DFT results

| formula | symmetry | system | theory | optical permittivity ε_opt |
|---|---|---|---|---|
| tetragonal spinel lithium zinc niobate | P4_322 | on the r2SCAN+rVV10 structure | r²SCAN | 4.23 |
| GdFeO3-type barium zirconium trisulfide | - | - | RPBE | 9.08 |